Simulation summary

At the r²SCAN+rVV10 level, initially bare Si(111), with adatoms and rest atoms (2×2), after adsorbing 3.9 H per nm² (1.53 nm² cell) (remark: from a provisional projection) shows a mean ICOHP of the intact back bonds to Si before the modification (surface Si bonded to 1 H of the added atoms) of -4.62 eV and a mean ICOHP of the intact back bonds to Si after the modification (surface Si bonded to 1 H of the added atoms) of -4.50 eV.